| formula | symmetry | method | remark | E_f [eV/atom] |
|---|---|---|---|---|
| In₂Ga₃AlN₆ | P3m1, #156 | AM05 | doubtful: it includes the strain energy of another functional's geometry | -0.52 |